{"compound": "V2Pd9Sn", "space_group": "P4/mmm", "method": "DFT-r2SCAN", "resistivity times mean free path along worst axis [×10⁻¹⁶ Ω m²]": 103}
{"compound": "Nb10Si6C", "space_group": "P-31m", "method": "DFT-r2SCAN", "resistivity times mean free path along worst axis [×10⁻¹⁶ Ω m²]": 17.0}